{"formula": "Al2SnI4Br2", "sg": "#1", "xc": "rev-vdW-DF2", "ΔE_mix vs. R3 Al2SnI6 and R3 Al2SnBr6 [meV atom⁻¹]": 1.488}